## β-Sn in I41/amd, (110) surface, 12.4 Å film
RPBE results
density of states N(E) averaged over approximately EF ± 0.2 eV: 0.568 states/eV per atom

## trigonal WMoSe3Te in P3m1, no. 156, neutral Se on the Mo site, 24 atoms per supercell
HSE03 results
remark: doubtful: the step to a band edge, which was taken from another method's bands, may not hold here
calculated largest energy gap near the Fermi level: 0.495 eV
calculated E_gap (HOMO-LUMO): 0.182 eV

## HgI2-type ZnCl2, Ga-on-Zn substitution, substituted fraction x = 1/8
PBE+D3 results
remark: doubtful
total spin magnetic moment of the cell: 0.087 μ_B
maximum local spin moment: 0.035 μ_B

## orthorhombic Ba2Fe4P3Br3 in Amm2, no. 38
PBEsol results
E_form: -0.66 eV/atom

## MoPO5 in P4/n, Sn substituting for P, 1 in 4
PBEsol results
remark: doubtful
energy of substitution: 3.66 eV

## tetragonal RuRhAl2 in P4/mmm, no. 123
PBE results
E_form: -0.88 eV/atom

## tetragonal K4IrO4 in I4/m, no. 87
r²SCAN+D3(BJ)-ATM results
conduction-band effective mass: 4.40 m_0

## cubic Na3OCl in Pm-3m, no. 221, neutral interstitial Li, 40 atoms per supercell
r2SCAN results
calculated largest energy gap near the Fermi level: 2.559 eV
calculated E_gap (HOMO-LUMO): 0.000 eV

## TaAsBr, neutral As vacancy defect in a sheet, 36-atom cell, chemical potentials of the pure elements
PBE results
formation energy: 1.22 eV

## TaNbN in Cm
PBEsol results
cell parameter a: 5.261 Å
lattice constant b: 9.114 Å
c-axis length: 4.935 Å
conventional unit cell angle β: 90.01 degrees

## trigonal HfSSe in P3m1, no. 156, Zr-on-Hf substitution (site 4 of 5), substituted fraction x = 1/15
optB88-vdW results
remark: doubtful: it includes the strain energy of another functional's geometry
energy of substitution: -0.07 eV

## Ga2AlN3 in P3m1, neutral Al vacancy (site 2 of 2), 48-atom cell, from the pure elements
PBEsol results
remark: doubtful
formation energy: 9.22 eV

## ordered Ga0.5Al0.5N, film, in (11-20) orientation,, ≈8-Å-thick layer
PBE results
cell parameter a: 5.143 Å
lattice constant b: 5.493 Å
average nearest-neighbor distance: 1.872 Å
thickness d from the bottommost to the topmost atom: 6.463 Å

## hexagonal Pt2Si
LDA results
remark: doubtful: it includes the strain energy of another functional's geometry
E_form: -0.64 eV/atom
lab value: Pt2Si (I4/mmm): formation enthalpy -213.4 kJ/mol

## CaF2-type CoSi2, Bi-on-Si substitution, substituted fraction x = 1/16
revPBE results
density of states N(E) averaged over approximately EF ± 0.4 eV: 0.349 states/eV per atom

## rhombohedral ZnSnN2 in R3m, no. 160, O-on-N substitution (next to 3 Sn and 1 Zn), substituted fraction x = 1/14
r2SCAN results
energy of substitution: -1.68 eV